Calculated properties

At the rev-vdW-DF2 level, a single hydrogen atom substituted into the rhodium lattice 1.8 Å beneath the (100) face (H off-centre in the vacancy, vacancy formation energy included) shows a H height above the topmost atoms of the clean surface of 0.49 Å, a H offset from the lattice site of 2.32 Å, a distance between H and the closest Rh atom of 1.95 Å, a QTAIM charge of H of -0.15 e and a maximum host-atom displacement of 0.10 Å. According to one-shot HSE06 on r²SCAN+rVV10 orbitals and geometries, a freestanding Hf₀.₅Zr₀.₅O₂ membrane with (001) faces and 6 cation layers, derived from the monoclinic P21/c polymorph (Hf and Zr alternating by plane, 2×1 in-plane cell, bare surfaces, substitutional Be on Hf (1) and O vacancies (1) per 53 Å² cell, dopants in the middle of the film) (remark: not checked against measurements) has a solution energy per Be from wurtzite-type (B4) BeO, precipitating monoclinic HfO₂ of 2.354 eV per Be. According to G0W0@ωB97X-D3(BJ)//ωB97X-D3(BJ), gaseous SbClBr2 (name: dibromochloroantimony) (remark: not checked against measurements) has an E_B of occupied level 8 (numbered from the HOMO, degenerate levels grouped) of 13.7 eV, an E_B of occupied level 9 (numbered from the HOMO, degenerate levels grouped) of 18.2 eV, an E_B of occupied level 10 (numbered from the HOMO, degenerate levels grouped) of 24.4 eV and an E_B of occupied level 11 (numbered from the HOMO, degenerate levels grouped) of 25.6 eV. According to RPBE//rev-vdW-DF2, CH3 adsorbed on Ru(10-15) precovered with 8.9 O per nm² (1.35 nm² cell) (remark: the same calculation in rev-vdW-DF2 missed its lab check on clean surfaces; the layer rearranges into a higher form than its reference, and a lower one may exist; the search may have missed a lower arrangement of the layer) has a surface binding energy of the adsorbate, E_b (negative if bound) of -1.36 eV and an E_ads − E_ads(clean surface), positive if weaker of 0.76 eV. At the DD-r²SCAN level, an Al_Ga-Oᵢ pair in InGaZnO₄ (space group #10) (no cation disorder, net spin moment 1 μB in charge state -1 and 0 μB in charge state -2, charge state -2 being a metastable configuration) (remark: one charge is never the lowest (negative U); the pair isn't bound at some charges; one vibration describes it poorly; from an extrapolated curve; such barriers missed their lab check, and real ones can be far lower) shows a classical activation energy for hole capture at charge -2, from the CC diagram of 1.44 eV. According to DD-r²SCAN, Se on O's site in β-Ga2O3 (space group C2/m) (on the O site with 4 Ga neighbours at a mean 2.01 Å, net spin 0 μB at charge +6 and 1 μB at charge +5) (remark: it has rearranged away from the named sites; one charge is never the lowest (negative U); an unsure charge correction; from an extrapolated curve; such values missed their lab check) has a reorganisation energy λ for q = +5, starting at the q = +6 equilibrium geometry of 2.27 eV and a Huang–Rhys factor S for relaxation in charge state +5 from the geometry of charge state +6 of 65. At the rev-vdW-DF2 level, a parallel bilayer of GaSe-type InS on ZrSe2 sliding from AbC AbbA to AbC BccB stacking (stacking written from the bottom layer up, anion sites capitalized, lattice mismatch fully accommodated by strain) (remark: not checked against measurements; sensitive to the choice of valence shells) shows an interlayer binding energy (in AbC AbbA stacking) of 17.98 meV/Å², a sliding barrier height leaving AbC AbbA stacking of 28.30 meV per unit cell, an interlayer sliding barrier per unit area leaving AbC AbbA stacking of 2.236 meV/Å², a sliding barrier out of AbC BccB stacking of 6.79 meV per unit cell and a peak interlayer shear stress (out of AbC AbbA stacking) of 439 MPa. According to r²SCAN with a full core hole, an O atom (neighbours Ga at 1.90 Å (which has 5 O), In at 2.04 Å (6 O), In at 2.07 Å (5 O); 3.62 Å from the defect) at an O vacancy (charge 0; the missing O was bonded to 1 In and 2 Ga; nearest metals Ga at 1.4 Å, Ga at 2.0 Å, In at 2.1 Å, Ga at 3.4 Å and Ga at 3.4 Å) in amorphous ternary oxide containing indium and gallium in a mole ratio of 1 to 2 (remark: such values missed their lab check; a learned potential made the glass) has an O K-edge onset energy relative to that of the same atom in the defect-free cell of -0.24 eV and a defect-induced shift of the same atom's O K-edge absorption centroid of 0.45 eV. At the r²SCAN+rVV10//rev-vdW-DF2 level, Zn(C₂H₅)₂ adsorbed on Mo(110) already carrying 3.6 C₂H₅ adsorbates per square nanometre (cell cross-section 1.12 nm^2) (remark: the same calculation in rev-vdW-DF2 missed its lab check on clean surfaces; the layer rearranges into a higher form than its reference, and a lower one may exist; an adsorbed state may be short-lived; it may split as it lands) shows an E_ads − E_ads(clean surface), positive if weaker of 0.28 eV. At the PBEsol on HSE06 geometries level, La on Al's site next to Y on Al's site in α-Al2O3 (space group R-3c) (charge -1, spin 1/2, about C1 symmetry, nucleus: O with 2 Al at 1.78 to 1.93 Å, 1 Y at 2.08 Å and 1 La at 2.34 Å, 2.08 Å from the atom with the most spin) shows an a_iso(¹⁷O) of -1.32 MHz, a ¹⁷O anisotropic hfi parameter (A∥ − a)/2 of -2.36 MHz, a C_Q(¹⁷O) of -4.05 MHz and a site spin magnetisation (Voronoi-cell integration) of 0.053 electrons. At the DD-RSH-CAM level, Cl_Sb in GaAlSb₂ (space group #115) (ordered alloy) shows a most positive thermodynamically stable charge state of 2 e. According to r²SCAN on HSE06 geometries, As on N's site next to As on N's site in wurtzite GaN (space group P63mc) (charge +1, spin 1/2, about Cs symmetry, nucleus: Ga with 2 N at 1.87 Å and 2 As at 2.29 Å, 2.29 Å from the atom with the most spin) has a nuclear quadrupole coupling constant (NQCC) of gallium-69 of -38.4 MHz and a site spin magnetisation (Voronoi-cell integration) of 0.057 electrons.